With TM, we obtain for the Bi_Ti defect in NiAs-type titanium monosulphide (1 of 18 replaced) (remark: doubtful: it includes the strain energy of another functional's geometry) a substitution energy of 5.58 eV. With DFT (LDA), we obtain for the S_I defect (site 3 of 6) in ReI3 (trirhenium nonaiodide) (#11) (1 of 18 replaced) (remark: doubtful: it includes the strain energy of another functional's geometry) a substitution energy of 0.73 eV. With DFT-r2SCAN, we obtain for the In_Ag defect in Bi3Ag2Au3 (#193) (1 of 8 replaced) a substitution energy of -0.16 eV. With DFT-PBEsol, we obtain for Al substituting for B in W2B (I4/mcm) (1 in 8) a substitution energy of 2.25 eV. With MS0, we obtain for the W_Zr defect in K2NiF4-type ZrBa2O4 (1 of 5 replaced) (remark: doubtful: it includes the strain energy of another functional's geometry) a substitution energy of 5.90 eV. With DFT (LDA), we obtain for the C_N defect in Ti2N (dititanium nitride) (#164) (1 of 9 replaced) (remark: doubtful: it includes the strain energy of another functional's geometry) a substitution energy of 2.86 eV. Calculations on the Zr_Sc defect (site 2 of 3) in Al2InSc3N6 (#6) (1 of 6 replaced) with DFT-HSE06 (remark: doubtful: it includes the strain energy of another functional's geometry) yield a substitution energy of 1.30 eV. With PET-OMat-S (machine-learned potential), we obtain for the Sb_Si defect (site 2 of 3) in ordered Ge0.125Si0.875 (#121) (1 of 28 replaced) a substitution energy of 0.93 eV. Calculations on the Sr_Ba defect in GaZnBa (#194) (1 of 8 replaced) with r2SCAN+D4 yield a substitution energy of -0.04 eV. With DFT-r2SCAN, we obtain for the Ir_Co defect in GaCoMo (#216) (1 of 8 replaced) a substitution energy of -0.38 eV. Calculations on the Te_Sb defect in ordered In0.8Al0.2P0.6Sb0.4 (#119) (1 of 6 replaced) with DFT-PBEsol (remark: doubtful: it relaxed to a cell whose proportions differ from the given one's by over 8%) yield a substitution energy of 0.28 eV. With N12, we obtain for the Bi_Se defect (site 6 of 9) in Sn3Ti2SSe9 (#1) (1 of 18 replaced) (remark: doubtful: it includes the strain energy of another functional's geometry) a substitution energy of -0.28 eV. Calculations on the Gd_Ti defect (12-fold site) in Ti5Te4 (#87) (1 of 15 replaced) with DFT-HSE06 (remark: doubtful: it includes the strain energy of another functional's geometry) yield a substitution energy of 0.34 eV. Calculations on S substituting for Br in ScIBr (P21/m) (1 in 8) with MS-PBEl (remark: doubtful: it includes the strain energy of another functional's geometry) yield a substitution energy of -1.17 eV. With SG4, we obtain for the Ga_Ge defect in MgPt7Ge2Bi2 (#69) (1 of 4 replaced) (remark: doubtful: it includes the strain energy of another functional's geometry) a substitution energy of 0.38 eV. Calculations on the As_Ge defect in ordered Sn0.4Ge0.2Si0.4 (#12) (1 of 6 replaced) with DFT-r2SCAN yield a substitution energy of 0.34 eV. Calculations on As substituting for Sb (site 3 of 7) in In2Ga5Sb7 (Cm) (1 in 21) with DFT-r2SCAN yield a substitution energy of -0.43 eV. Calculations on the Cd_Au defect in AuIr2Sc4 (#166) (1 of 4 replaced) with r2SCAN+SOC yield a substitution energy of 1.33 eV. Calculations on the Pd_W defect in BaWO4 (barium tungsten oxide) (#15) (1 of 4 replaced) with DFT-r2SCAN yield a substitution energy of 12.17 eV. Calculations on the Br_O defect in Ti3SiO (#63) (1 of 6 replaced) with DFT-PBEsol yield a substitution energy of 7.00 eV. With MACE-MPA-0 (machine-learned potential), we obtain for the Hg_Na defect (site 2 of 2) in SnCaNa2Br6 (#146) (1 of 6 replaced) a substitution energy of 3.12 eV. Calculations on the Pb_Sn defect (site 1 of 2) in ordered Mg1.5Zn0.5SnO3 (#6) (1 of 4 replaced) with optB88-vdW (remark: doubtful: it includes the strain energy of another functional's geometry) yield a substitution energy of 0.08 eV. With N12, we obtain for the Ti_In defect in AlGaInN3 (#186) (1 of 8 replaced) (remark: doubtful: it includes the strain energy of another functional's geometry) a substitution energy of -2.61 eV. Calculations on C substituting for N (site 1 of 2) in ScHf5N6 (C2/m) (1 in 18) with DFT-PBEsol (remark: doubtful) yield a substitution energy of 1.50 eV. Calculations on As substituting for Te (site 1 of 4) in ZrSeTe (Cm) (1 in 12) with rVV10 yield a substitution energy of 0.84 eV. Calculations on Sc substituting for Ti in HfTiZn2 (P4/mmm) (1 in 8) with DFT-HSE06 (remark: doubtful: it includes the strain energy of another functional's geometry) yield a substitution energy of -0.16 eV. With vdW-DF-cx, we obtain for Cd substituting for Pd (next to 7 Ge and 1 Pd) in Pd3Ge4 (R-3m) (1 in 12) (remark: doubtful: it includes the strain energy of another functional's geometry) a substitution energy of 1.55 eV. With DFT-PBEsol, we obtain for the As_S defect (next to 3 Cd and 1 Mg) in ordered Mg0.5Cd0.5S0.5Se0.5 (#156) (1 of 8 replaced) a substitution energy of 2.59 eV. With r2SCAN+D3(BJ)-ATM, we obtain for the Cd_Zn defect in Ti3Zn2O8 (#12) (1 of 4 replaced) a substitution energy of 0.72 eV. With DFT-r2SCAN, we obtain for the Ni_Ge defect in Ti5Ge3 (#193) (1 of 12 replaced) a substitution energy of 1.57 eV. With DFT (LDA), we obtain for the Sr_K defect in ordered K0.5Na0.5NbO3 (#6) (1 of 4 replaced) (remark: doubtful: it includes the strain energy of another functional's geometry) a substitution energy of -2.88 eV. Calculations on the Ru_Rh defect in InCuPdRh (#216) (1 of 8 replaced) with WC (remark: doubtful: it includes the strain energy of another functional's geometry) yield a substitution energy of 1.36 eV.